Q: What does PBEsol give for monoclinic Ba3MoO6 (C2/m, monoclinic) (+2% isotropic strain within the (010) plane) (remark: doubtful: two programs disagree under PBEsol)?
A: The static ε_r is 43.

Q: What does PBEsol give for Mg2Cd3SSe4 (R3m) (+1.5% biaxial strain in the (0001) plane, other dimensions held) (remark: doubtful)?
A: The static ε_r is 10.

Task: estimate the r²SCAN result for monoclinic Sr2Bi2O2Te3 (C2/m, monoclinic).
Answer: static ε_r 42

Q: What does r²SCAN give for NaCl-type strontium monoxide (uniaxial strain ε = -1.6% along [111])?
A: The static ε_r is 17.
Measurements on unstrained SrO (Fm-3m) find a static permittivity of 13.

Task: estimate the r²SCAN result for tetragonal CuInSiS4 (I-4, tetragonal) (-0.5% isotropic strain within the (001) plane).
Answer: static ε_r 9

Q: What does r²SCAN give for tetragonal Ba2OPo (P4/nmm, tetragonal)?
A: The static ε_r is 17.

Q: What does PBEsol give for tetragonal ordered Mg0.8Cd0.2S (I-4m2, tetragonal)?
A: The static ε_r is 7.

Q: What does PBEsol give for orthorhombic strontium tin oxide (SrSnO3) (Cmcm, orthorhombic)?
A: The static ε_r is 13.
As measured, SrSnO3 (Pnma) has a static permittivity of 12 (ceramic).